Calculated properties

| Compound | Symmetry | Case | Theory | Remark | Formation energy [eV] |
|---|---|---|---|---|---|
| W₅Ta₆Ti | Immm | neutral Ta vacancy (next to 1 Ti and 7 W), 24-atom cell, from the pure elements | MS1 | doubtful: it includes the strain energy of another functional's geometry | 4.89 |